Calculated properties

| compound | system | theory | remark | net number of Rh atoms deposited per unit area per cycle at 100 °C [atoms/nm²] | net number of Rh atoms deposited per unit area per cycle at 200 °C [atoms/nm²] | net number of Rh atoms deposited per unit area per cycle at 300 °C [atoms/nm²] |
|---|---|---|---|---|---|---|
| thermal atomic layer deposition of Rh on the (100) face of rhodium from (η5-cyclopentadienyl)bis(η2-ethene)rhodium and then N2H4 | doses: 10 Pa for 2 s then 100 Pa for 10 s, with 5 s purges | a mean-field microkinetic model on optB88-vdW//rev-vdW-DF2 (worse than guessing on published processes) | this model missed its lab check; the precursor already loosens a ligand as it lands; the model has no sink for the precursor's carbon, so any that stays limits growth; no growth of Rh, with solid C favoured; that may be false, as this functional puts deposition too far uphill | 0.015 | 0.00 | 0.00 |